monoclinic gadolinium scandate (0 0 1) in P21/m, monoclinic, thickness t = 12.0 Å
functional: r2SCAN meta-GGA
surface formation energy: 0.86 J/m²

trigonal La3GeS2 (11-20) in P-3m1, trigonal, thickness t = 10.6 Å
functional: PET-OMat-S (machine-learned potential)
surface formation energy: 0.92 J/m²

tetragonal Y2ScAg (1 1 0) in P4/mmm, tetragonal, thickness t = 9.9 Å
functional: SevenNet-0 (machine-learned potential)
surface formation energy: 0.69 J/m²

hexagonal Ni5Al (10-10) in P-62m, hexagonal, thickness t = 3.7 Å
functional: DFT-LDA
remark: doubtful: it includes the strain energy of another functional's geometry
surface formation energy: 3.36 J/m²

tetragonal Cd2ZnSeTe2 (1 0 0) in I-4m2, tetragonal, thickness t = 6.6 Å
functional: GGA-PBEsol
surface formation energy: 0.33 J/m²

CoPt3Cu2 in Pmm2, (110) surface, 4.3 Å film
functional: PET-OMat-S (machine-learned potential)
surface formation energy: 1.53 J/m²

CaIrFeGe2 in I-4m2, (100) surface, 4.1 Å film
functional: SOGGA
remark: doubtful: it includes the strain energy of another functional's geometry
surface formation energy: 1.52 J/m²

trigonal Ni2In3 (11-20) in P-3m1, trigonal, thickness t = 8.7 Å
functional: HSE06 hybrid DFT
remark: doubtful: it includes the strain energy of another functional's geometry
surface formation energy: 1.08 J/m²

tetragonal Ti3MoRh2 (1 1 0) in P4/mmm, tetragonal, thickness t = 6.6 Å
functional: HSE12s
remark: doubtful: it includes the strain energy of another functional's geometry
surface formation energy: 2.41 J/m²

tetragonal Sc5Ir4In (1 1 0) in P4/mmm, tetragonal, thickness t = 8.8 Å
functional: r2SCAN meta-GGA
surface formation energy: 1.79 J/m²

tetragonal BaZnAl3 (1 0 0) in I-4m2, tetragonal, thickness t = 6.7 Å
functional: GGA-PBEsol
surface formation energy: 0.94 J/m²

orthorhombic ordered Mg0.5Cd0.5S (0 1 0) in Pna21, orthorhombic, thickness t = 4.1 Å
functional: GGA-PBEsol
surface formation energy: 0.44 J/m²

NaMnSi2O6 in C2/c, (110) surface, 12.6 Å film
functional: BLYP
remark: doubtful: it includes the strain energy of another functional's geometry
surface formation energy: 0.55 J/m²

trigonal MoMnGaC (11-20) in P-3m1, trigonal, thickness t = 5.9 Å
functional: HSE06 hybrid DFT
remark: doubtful: it includes the strain energy of another functional's geometry
surface formation energy: 2.02 J/m²

orthorhombic ZrCoGa2 (0 0 1) in Cmcm, orthorhombic, thickness t = 9.5 Å
functional: r2SCAN meta-GGA
surface formation energy: 1.97 J/m²

tetragonal AgCuAl2Se4 (1 0 0) in I-42m, tetragonal, thickness t = 11.2 Å
functional: GGA-PBEsol
surface formation energy: 0.94 J/m²